Compound & System & Theory & Result \\
\hline
aqueous [VCl2(H2O)4] complex & octahedral coordination, spin quartet & ωB97M-V/SMD//B3LYP-D4 with no outer waters & V-Cl bond order (Wiberg) 0.36; WBI for the V–O_water bond 0.23 \\
aqueous [VOCl(OH)(H2O)3]⁺ ion & singlet state, distorted octahedral geometry & ωB97M-V/SMD//B3LYP-D4 with no outer waters & V-Cl bond order (Wiberg) 0.79; Wiberg bond index between vanadium and the oxo oxygen 2.19; V-OH bond order (Wiberg) 1.13; smallest WBI between V and a coordinated water molecule 0.16; max Wiberg BO for V–aqua bonds 0.33 \\
aqueous [VO2Cl(H2O)3] complex & singlet state, distorted octahedral geometry & ωB97M-V/SMD//B3LYP-D4 with no outer waters & V-Cl bond order (Wiberg) 0.60; smallest Wiberg bond order between V and an oxo ligand 1.89; max WBI(V–O_oxo) 1.90; smallest WBI between V and a coordinated water molecule 0.15; max Wiberg BO for V–aqua bonds 0.29 \\